Calculated properties

- outward hopping of atomic B at the Ru(10-10) facet, B areal density 1.4 nm⁻², from the energetically preferred site 2.15–4.3 Å below the surface to that in the top 2.15 Å: rev-vdW-DF2 (remark: not checked against measurements) energy barrier for the entire pathway, neglecting zero-point vibrational energy 1.93 eV, zero-point vibrational energy (ZPVE) correction to the barrier height -0.03 eV, pre-exponential factor at 300 °C 1e+13 s⁻¹